Computed values

We ran HSE06+D3 on Sc$_{16}$In$_{15}$SbS$_{48}$ (space group P1) and found that its ΔH$_f$ is -1.40 eV/atom.
When WOF$_4$ (space group I4) is calculated with r²SCAN+rVV10, the hole polaron level above the VBM is 3.24 eV and the energy gain upon hole self-trapping is 1.141 eV.